Simulation summary

We ran PBE on W$_{2}$TaMo in Ama2, No. 40 (remark: doubtful: it includes the strain energy of another functional's geometry) and found that its E$_{mix}$ (ref. WMo and WTa, both Ama2) is 10.21 meV/atom.